Simulation summary

Compound	Space group	Case	Functional	Remark	Result
Pb3MoO6	R-3	-	hybrid DFT (HSE06)	-	computed smallest direct gap 2.106 eV
NaInP2Se3S3	P1	-	r2SCAN+D3(BJ)	-	electron effective mass 0.39 m_e
chalcopyrite copper aluminium diselenide	I-42d	-	DFT-PBEsol	without LO-TO splitting	highest zone-center phonon 360 cm-1
VRh3	P63/mmc	-	DFT-PBEsol	-	formation energy -0.41 eV/atom
T′-La2PdO4	-	same cell size and shape as La2CuO4	vdW-DF2	-	density of states within about 0.2 eV of the Fermi level 0.512 states/eV per atom
Si2Ge3C	Imm2	-	MS-PBEl	-	volume 18.0 Å³/atom
CuAu2In	P4/mmm	-	r2SCAN+rVV10	-	density of states within about 0.2 eV of the Fermi level 0.270 states/eV per atom; mean Fermi velocity 12.54 10⁵ m/s
Cu2HgIn2Se3S2	Cm	-	PBEsol+D3	-	volume 23.0 Å³/atom
Sc2InAlN4	P3m1	at 8 GPa	PET-OMAD-S (machine-learned potential)	-	volume 12.2 Å³/atom
CaMg2AsBi	P3m1	-	TASK	-	hole mass (harmonic mean over directions) 0.295 m_e
Ir2Cu2Pd	C2/m	-	OFR2	-	volume 13.3 Å³/atom
HgZn2SeTe2	Imm2	+1% uniaxial strain along [010]	hybrid DFT (HSE06)	-	computed band gap 1.03 eV